Computed values

2H-SiC in P63mc, started as wurtzite
functional: PET-OMat-S (machine-learned potential)
energy relative to the R3m structure: 5.25 meV/atom